Calculated properties

| compound | symmetry | case | functional | result | measured |
|---|---|---|---|---|---|
| Zr3Ir3SiB2(21-31) | No. 189 | - | r2SCAN | specific surface energy 2.39 J/m2 | - |
| MnPt4Al3 | I4/mmm | - | r2SCAN | maximum on-site magnetic moment 3.97 Bohr magnetons; J_s 0.00 T; unsigned degree of spin polarisation at E_F 0.00 %; ferromagnetic stabilization energy relative to the lowest competing magnetic order -167 meV per magnetic atom | - |
| Li12OsMo5O24(0 1 -1) | No. 1 | - | r2SCAN | specific surface energy 0.45 J/m2 | - |
| niobium dioxyfluoride (NbO2F) | No. 152 | - | r2SCAN+rVV10 | modulus of rigidity (G) 68 GPa; Young's modulus (Y) 168 GPa | - |
| LiCuO2 | R-3m | - | HSE06 | calculated bandgap 2.38 eV | - |
| Ra4Nb6O13(0 0 1) | No. 107 | - | r2SCAN | specific surface energy 0.42 J/m2 | - |
| CsHf2N3 | P63/mmc | - | r2SCAN | modulus of rigidity (G) 76 GPa; Young's modulus (Y) 194 GPa | - |
| Hg6Ta3Pd2S6(0001) | No. 150 | - | r2SCAN | specific surface energy 0.18 J/m2 | - |
| Mg3Ga2W4O18 | No. 150 | no spin | r2SCAN | ρ_calc 6.90 g cm⁻³; E_coh per atom 5.84 eV/atom | - |
| K2Sr14Ge3Te9 | No. 3 | - | r2SCAN+rVV10 | net magnetization 0.00 Bohr magnetons per atom | - |
| LiBaGa3N4 | No. 84 | - | r2SCAN+U ΔSCF, scaled to measurement | estimated energy of the first Ce³⁺ 4f–5d absorption band 2.20 eV | - |
| BaCu2Al | No. 166 | - | r2SCAN | ρ_calc 5.27 g cm⁻³; energy relative to competing phases -19 meV atom⁻¹; E_coh per atom 3.58 eV/atom; total DOS at the Fermi energy 0.47 per eV per atom | - |
| BaTiW29Al4Ge2B32 | No. 65 | - | r2SCAN | ΔH_f -0.39 eV/atom | - |
| HfSn2O6 | No. 136 | - | G0W0 with the Bethe-Salpeter equation (from r2SCAN) | calculated optical gap E_opt from G_0W_0 plus the Bethe-Salpeter equation 4.40 eV; energy of the lowest-lying direct excitonic state at the G₀W₀+BSE level 4.40 eV; calculated exciton binding energy included in the optical gap 0.25 eV | - |
| Cr2Pt2N | No. 194 | - | PBEsol | net magnetization 0.00 Bohr magnetons per atom | - |
| BaHgSe2 | Pmc21 | - | r2SCAN+rVV10 | net magnetization 0.00 Bohr magnetons per atom | - |
| Na2Ta5N8(1 1 -3) | No. 10 | - | r2SCAN | specific surface energy 1.06 J/m2 | - |
| Hf3GeO2(AsO4)4 | No. 8 | - | r2SCAN | net magnetization 0.00 Bohr magnetons per atom | - |
| FeOsIrGe | No. 216 | - | r2SCAN | modulus of rigidity (G) 90 GPa; Young's modulus (Y) 241 GPa | - |
| La3ScNi4 | Pm | - | r2SCAN | net magnetization 0.00 Bohr magnetons per atom | - |
| TlAlO2 | No. 33 | - | the study of doping limits (r2SCAN, against HSE06's band edges) | p-type doping limit relative to the valence band maximum 0.51 eV; n-type Fermi-level pinning position below the conduction band edge 1.30 eV | - |
| CdIn3O5F | No. 24 | - | HSE06 | calculated bandgap 2.07 eV | - |
| κ-Ga2O3 | Pna21 | - | HSE06 | calculated E_g (direct) 4.28 eV; ρ_calc 6.12 g cm⁻³; energy relative to competing phases 21 meV atom⁻¹ | smallest direct gap = 4.9 eV (ε (κ)); Ga2O3 (hexagonal): density = 6440 kg/m³ |
| Hg2Mn3O8 | No. 12 | - | r2SCAN+U | ΔH_f -1.42 eV/atom | - |
| Na3Ti8N12 | No. 164 | - | r2SCAN | ΔH_f -1.44 eV/atom | - |
| Fe3GaGe2 | No. 191 | - | r2SCAN | average formation energy E_f for a vacancy set 1.83 eV | - |
| Pt5Ge4 | I4/m | - | PBEsol | ΔH_f -0.32 eV/atom | - |
| LiGaAl2As2Se2 | No. 115 | Ge_As | r2SCAN+rVV10, against HSE06's band edges | acceptor transition level of the dopant relative to the valence-band maximum 0.74 eV; deepest defect energy level (above the VBM or below the CBM, whichever is closer) 0.74 eV | - |
| ZnGaBr3 | P21/c | - | DD-r2SCANH with spin-orbit coupling | smallest vertical gap relative to the band gap E_g, both from DD-r2SCANH 0.00 eV | - |
| HgTa2S4 | No. 13 | - | r2SCAN+rVV10 | ΔH_f -1.04 eV/atom | - |
| Mn2Pt2SbSe | No. 115 | - | r2SCAN | ΔH_f -0.50 eV/atom | - |
| Sr2BeSbAs | I4122 | - | r2SCAN+rVV10 | bulk modulus K 44 GPa | - |